| Crystal | Space group | Functional | Remark | Magnetic moment [μB per atom] |
|---|---|---|---|---|
| tetragonal NbNi9Sn2 | P4/mmm | r2SCAN | - | 0.00 |
| tetragonal AgCuCdSiSe4 | I-4 | r2SCAN | - | 0.00 |
| zinc blende copper(I) bromide | - | HSE06 | - | 0.00 |
| monoclinic Ho2HgO4 | C2/m | r2SCAN | 4f moments left out | 0.00 |
| tetragonal MnCo8 | I4/mmm | r2SCAN | - | 2.00 |
| monoclinic W3Al2Si4 | C2 | r2SCAN | - | 0.00 |
| Cu3AlS4 | I-42m | r2SCAN | - | 0.00 |
| rhombohedral Zr6AlN | R-3 | r2SCAN | - | 0.00 |